formula; system; method; remark; result
InGaZnO₄ (amorphous, low density, 5.24 g/cm³); "O atom (bonded to 1 In and 3 Zn; 2.67 Å from the defect) at an O vacancy (charge +2; the missing O was bonded to 3 In and 1 Zn; nearest metals In at 2.4 Å, In at 2.6 Å, Zn at 2.8 Å, In at 3.2 Å and Zn at 3.3 Å)"; HSE06 on r2SCAN geometries; "such values missed their lab check; a learned potential made the glass; includes a lasting rearrangement of the glass"; ¹⁷O quadrupolar coupling constant C_Q -2.61 MHz
amorphous Ga-Zn-O with Ga:Zn = 1:1; "O atom (bonded to 3 Ga; 3.63 Å from the defect) at interstitial H (charge -1; as H on metal; nearest metals Zn at 1.7 Å, Zn at 1.8 Å, Ga at 2.5 Å, Zn at 3.1 Å and Ga at 3.3 Å)"; DFT-r2SCAN; "such values missed their lab check; a learned potential made the glass; usually not the lowest form at this charge"; "¹⁷O quadrupolar coupling constant C_Q 5.35 MHz; asymmetry parameter η of the electric field gradient tensor 0.40"